Calculated properties

Q: What does r²SCAN+rVV10 give for Mo(CO)6 adsorbed on a full inhibitor layer of acetic acid (bound by AcOH → C2H3O2* + ½ H2; 5.6 per nm²) on clean (100)-oriented TiN surface (in-plane cell area 1.78 nm²)?
A: The shortest C–H distance between the molecule and an inhibitor (C in the molecule, H in the inhibitor) is 2.77 Å, the height of the precursor's Mo relative to the undisturbed layer's topmost non-H atom is 2.8 Å and the total Bader charge of the adsorbed molecule is -0.03 e.

Task: estimate the r²SCAN+rVV10 result for dicobalt hexacarbonyl tert-butylacetylene adsorbed on a full inhibitor layer of aniline (bound by aniline → C6H6N* + ½ H2; 5.4 per nm²), less one molecule per cell, on Cu (111), bare (in-plane cell area 1.48 nm²).
Answer: shortest C–H distance between the molecule and an inhibitor (C in the molecule, H in the inhibitor) 2.68 Å, height of the precursor's Co relative to the undisturbed layer's topmost non-H atom 3.8 Å and total Bader charge of the adsorbed molecule -0.03 e